First-principles data

According to harmonic transition-state theory on optB88-vdW//rev-vdW-DF2, the surface reaction SiH₃CH₃_ad → SiH₂CH₃_ad + H_ad on Si-terminated TaSi₂(101̄2) in the presence of 9.2 coadsorbed Cl per nm² (simulation cell of 1.53 nm² in the surface plane) (remark: the same calculation in rev-vdW-DF2 missed its lab check on clean surfaces' barriers; the layer has a lower arrangement that the search missed; the surface itself rearranges; the layer rearranges into a higher form than its reference, and a lower one may exist; may include a further rebuilding of the surface; the layer is metastable) has a log10 of the reactive uptake coefficient at 300 °C, excluding site blocking by the layer of -11.2.
At the r2SCAN+rVV10 level, the reaction O-H* + Si2Cl6 → O-Si(SiCl3)Cl2* + HCl (first ligand exchange; SiCl3 = trichlorosilyl) on hydroxylated monoclinic ZrO2(-111), with 2.3 terminal OH, 2.3 bridging OH and 2.3 H2O per nm² (1.33 nm² cell) (remark: this method missed its lab check on barriers; a higher saddle may lie on the way; other bonds change too; the saddle covers only a later part of the step) shows an energy barrier from the path's initial state of 0.33 eV, a ΔE‡ relative to separated reactants of -1.29 eV and an overall activation energy (maximum energy increase from any state to any later state, including desorption) of 0.86 eV.
According to r2SCAN on rescaled PBEsol geometries, a freestanding 0.8-nm-thick (111)-oriented thin film of Ni (Fm3̄m) (number of atomic layers N = 4) has a largest atomic moment, m_max of 0.82 μB, a minimum local magnetic moment (negative if antiparallel to the largest) of 0.78 μB and a net magnetic moment per 4-atom cell (sum of atomic moments) of 3.20 μB.
According to r2SCAN, cleavage along the (011̄2) plane of Sb (R3̄m) (structure type A7, atomic plane spacing at the cut: 2.92 Å) has a rigid-body separation energy E_sep at a crack opening of 0.15 Å of 0.036 J/m², a rigid-body separation energy E_sep at a crack opening of 0.3 Å of 0.120 J/m², a rigid-body separation energy E_sep at a crack opening of 0.45 Å of 0.222 J/m², a rigid-body separation energy E_sep at a crack opening of 0.49 Å of 0.250 J/m², a rigid-body separation energy E_sep at a crack opening of 0.6 Å of 0.328 J/m² and a rigid-body separation energy E_sep at a crack opening of 0.8 Å of 0.460 J/m².
At the r2SCAN+rVV10 level, a loss peak (mostly the Si-H stretch of SiH2 bonded to two Ge; the higher in wavenumber of 2 such) in the infrared difference spectrum (after less before, reacting groups only, field normal to the surface, 20 cm-1 line width) of the step H* + H* → H2(g) (with both atoms from the first of two neighbouring top atoms that aren't dimerised (SiH-H and SiH-H); each site atom also has an outer H) on H-covered Ge(001)-2×1, with its top layer of Si (lateral cell size 2.6 nm²) (remark: not checked against measurements; the product may have lower forms) shows a loss of infrared intensity per cell, expressed as that of a single line of equal height of 18 km/mol.
According to LAK on r2SCAN geometries, an O atom (bonded to 3 In and 1 Zn; 3.38 Å from the defect) at an O vacancy (charge 0; the missing O was bonded to 2 In and 2 Zn; nearest metals Zn at 1.6 Å, Zn at 1.8 Å, In at 1.8 Å, In at 2.5 Å and Zn at 3.7 Å) in a-InGaZnO (In:Ga:Zn = 3:1:1) (remark: such values missed their lab check; a learned potential made the glass) has an electric quadrupole coupling constant C_Q of the O-17 nucleus of -1.25 MHz.
According to HSE06-D3(BJ)//r2SCAN+rVV10 with a CCSD(T) cluster correction, the etch step (*Si)3Si• + PF5(g) → (*Si)3SiF + PF4(g) (the dangling bond taking F from PF5) on Si(111):F with one F per top Si (lateral cell area of 1.15 nm²) (remark: not checked against measurements) has an E_des of the gaseous product of 0.17 eV.
At the HSE06-D3(BJ)//r2SCAN+rVV10 level, the reaction O-Ni(iPr-amd)* + H2O + H2O → O-Ni(OH)* + HiPr-amd + H2O (co-reactant's ligand exchange; following O-H* + Ni(iPr-amd)2 → O-Ni(iPr-amd)* + HiPr-amd; the grafted Ni is bonded to one O and one OH of the surface; iPr-amd = N,N'-diisopropylacetamidinato) on OH-terminated α-cristobalite SiO₂(101), 4.9 single SiOH/nm² (1.63 nm² slab cell) (remark: r2SCAN+rVV10 missed its lab check on barriers; a higher saddle may lie on the way; a spin crossing wasn't calculated; the reference surface isn't in its lowest form; the reference surface relaxed to a lower form) shows an activation energy with respect to the adsorbed reactant of 0.57 eV, an apparent activation energy (TS relative to the separated reactants) of -1.07 eV, an E_b,rev referenced to the adsorbed products of 0.43 eV and an overall activation energy, largest rise from any state to a later one, with desorption included of 2.14 eV.
According to PBEsol on r2SCAN+rVV10 geometries, perovskite SrHfO3 with 1 In for Hf and 1 interstitial H in 8 formula units (lowest arrangement found, stress-free, space group P1, pseudocubic axes a ≤ b ≤ c) (remark: not checked against measurements) has a ⟨Z*_aa⟩ of Sr of 2.52 e, an average Born effective charge of Sr along the b axis of 2.51 e, a mean strontium Born dynamical charge along c of 2.48 e, a ⟨Z*_aa⟩ of Hf of 5.62 e, an average Born effective charge of Hf along the b axis of 5.64 e and a mean hafnium Born dynamical charge along c of 5.55 e.
At the LAK ΔSCF on r2SCAN geometries level, the nearest metal to an H on metal at an O vacancy holding one H (charge -1; with two electrons trapped on metals) in a-In-Ga-O (cation ratio In:Ga = 1:2) (remark: not checked against measurements; a learned potential made the glass; some sites may ionize in a larger cell; some sites aren't minima in HSE06; some sites include a lasting rearrangement of the glass; most sites are probably less stable than at charge +1) shows a Ga 2p binding energy shift scatter (1σ, 21 sites where the selected atom is Ga) of 0.25 eV.
According to LAK on r2SCAN geometries, In₂O₃ (cubic, Ia-3) with a substitutional S content of 9.5×10²⁰/cm³ (2.08% of O lattice sites) (periodic dopants in charge state q = 0, undoped lattice parameters from r2SCAN, w/o SOC) (remark: not checked against measurements) has a M_rms·V_cell for dopant scattering of electrons (q = 0.62 Å⁻¹, states 1.21 eV from E_c) of 34 eV Å³.
According to harmonic transition-state theory on r2SCAN+rVV10//rev-vdW-DF2, the elementary step HI_ad → H_ad + I_ad on the Mo(110) surface in the presence of 1.7 coadsorbed C₆H₆ per nm² (simulation cell of 1.75 nm² in the surface plane) (remark: the same calculation in rev-vdW-DF2 missed its lab check on clean surfaces' barriers; any barrier to entering the layer is left out) has a log10 of the reactive uptake coefficient at 300 °C, excluding site blocking by the layer of 0.0.